Computed values

When an S atom (in SH; bonded to H, and to Hf of the surface; accepting 2 H bonds from O) of reacted H2S (split into SH (on Hf) and H (on O)) on HfO<sub>2</sub>(-111) (monoclinic, hydroxylated, 2.3 terminal OH + 2.3 bridging OH + 2.3 H<sub>2</sub>O per nm²) (areal coverage of 0.76 per square nanometer) is calculated with r²SCAN ΔSCF on r²SCAN+rVV10 geometries (remark: its lab check passed, but had no case like this; other products may be lower), the binding energy E<sub>b</sub> of the sulfur 2p3/2 level with respect to the vacuum level of the surface without adsorbates (calibrated to one measured line) is 166.33 eV. When an S atom (bonded to H and C, and to Zr of the surface) of intact adsorbed PhSH on ZrO<sub>2</sub>(-111) (monoclinic, hydroxylated, bridging OH at 4.5 nm⁻²) (areal coverage of 0.75 per square nanometer) is calculated with HSE06 ΔSCF on r²SCAN+rVV10 geometries (remark: its lab check passed, but had no case like this; at best metastable, as a reacted form is lower), the binding energy E<sub>b</sub> of the sulfur 2p3/2 level with respect to the vacuum level of the surface without adsorbates (calibrated to one measured line) is 168.90 eV. We ran r²SCAN ΔSCF on HSE06 geometries on an added S atom (bonded to 2 Si at 2.10 to 2.12 Å with an angle of 95°; 4.0 Å into the amorphous Si4O5N2 from the interface) at an N dangling bond (backed by two Si) with S in place of the N (charge 0; 4.0 Å into the amorphous Si4O5N2 from the interface) in a stack of Si<sub>4</sub>O<sub>5</sub>N<sub>2</sub> film on the Si(001) substrate (remark: atoms' shifts narrowly missed their lab check; one small model of the interface) and found that its Si-VBM-referenced S 2p3/2 binding energy E<sub>b</sub> with single-line calibration to experiment is 162.13 eV. When an S atom (bonded to 4 Mo of the surface) of reacted SF4 (split into S (on Mo) and 4 × F (on Mo)) on bare Mo(110) (coverage 0.89 per nm²) is calculated with r²SCAN ΔSCF on r²SCAN+rVV10 geometries (remark: its lab check passed, but had no case like this; other products may be lower), the S 2p3/2 binding energy (referenced to the Fermi level, calibrated to one measured line) is 161.57 eV. We ran r²SCAN ΔSCF on r²SCAN+rVV10 geometries on an S atom (in Cl3HSW; bonded to H and W) of the adsorbed product of the step O-WCl4* + H2S → O-WCl3(SH)* + HCl (earlier: WCl5 binds at O-H and loses Cl as HCl) on (101) face of alpha-cristobalite SiO<sub>2</sub> carrying 4.9 hydroxyls per square nanometre as single silanols (areal coverage of 0.61 per square nanometer) (remark: its lab check passed, but had no case like this; the product may have lower forms) and found that its binding energy E<sub>b</sub> of the sulfur 2p3/2 level with respect to the vacuum level of the surface without adsorbates (calibrated to one measured line) is 169.13 eV. When a surface S atom (bonded to H and Ge, and to In of the adsorbate; 0.2 Å below the adsorbate-free surface's top heavy atom) beside the adsorbed product of the step S-H* + InMe3 → S-InMe2* + CH4 on SH- and H-passivated Ge(100)-2×1 (one of each per dimer, SH lining one side of the row and H the other) (areal coverage of 0.78 per square nanometer) is calculated with PBEsol ΔSCF on r²SCAN+rVV10 geometries (remark: its lab check passed, but had no case like this; the product may have lower forms), the binding energy E<sub>b</sub> of the sulfur 2p3/2 level with respect to the vacuum level of the surface without adsorbates (calibrated to one measured line) is 167.79 eV.